formula, symmetry, theory, remark, mixing energy relative to K₄Sb₃ and K₄P₃ in the Cmcm structure [meV per atom]
monoclinic ordered K₄Sb₂.₅P₀.₅, No. 8, r2SCAN+D3(BJ), doubtful: it includes the strain energy of another functional's geometry, 16.86